| Formula | Space group | Theory | Bulk modulus [GPa] |
|---|---|---|---|
| Rb6TlAlO6 | Cm | SevenNet-l3i5 (machine-learned potential) | 32 |